First-principles data

## Zr4CoAu (P4/mcc, tetragonal)
DFT-r2SCAN results
Co quadrupolar coupling magnitude: 5.40 MHz
Co NQR frequency ν_NQR (highest line): 1.16 MHz

## Ba3Cr2NbO9 (P-3m1, trigonal)
r2SCAN+U results
atomic volume: 12.7 Å³/atom

## Rb6PoO6 (R-3, rhombohedral)
DFT-r2SCAN results
formation energy relative to the convex hull: 0.0 meV/atom
cohesive energy Ec: 3.14 eV per atom
volumetric mass density: 4.89 g cm⁻³
SOC-corrected formation energy: -1.264 eV per atom

## Sr3Th2UN6 (C2/m, monoclinic)
DFT-r2SCAN results
ωp: 2.00 eV
vF,rms: 3.17 ×10⁵ m/s
interconnect figure of merit ρλ: 40.6 ×10⁻¹⁶ Ω m²
lowest free-carrier plasma energy: 1.69 eV
maximum Drude plasma frequency: 2.40 eV
ρλ product along the best axis: 31.8 ×10⁻¹⁶ Ω m²